First-principles data

formula, system, functional, E_vac − E_VBM [eV]
AlCl3, "neutral chlorine vacancy defect in a sheet, supercell of 32 atoms", HSE06@PBE, 5.41